Simulation summary

At the r²SCAN+rVV10//rev-vdW-DF2 level, an adlayer of CH3C on Mo(110) (1.12 nm² cell) shows an E_f per adsorbate at 0.9 nm⁻² (average, referenced to CH4(g) and H2(g)) of 0.79 eV, an E_f per adsorbate at 1.8 nm⁻² (average, referenced to CH4(g) and H2(g)) of 0.77 eV, an E_f per adsorbate at 3.6 nm⁻² (average, referenced to CH4(g) and H2(g)) of 0.75 eV, an E_f per adsorbate at 5.3 nm⁻² (average, referenced to CH4(g) and H2(g)) of 0.92 eV, an E_f per adsorbate at 7.1 nm⁻² (average, referenced to CH4(g) and H2(g)) of 1.02 eV and an E_f per adsorbate at 8.0 nm⁻² (average, referenced to CH4(g) and H2(g)) of 1.15 eV.